First-principles data

Q: What does SevenNet-0 (machine-learned potential) give for Sb2POF in P4/nmm?
A: The volume is 18 Å³/atom.